Calculated properties

Crystal, Symmetry, System, Method, ΔE_f [eV]
Zr5InSb2, "I4/mcm, tetragonal", "neutral vacant indium site, In-rich limit", r2SCAN+rVV10, 2.94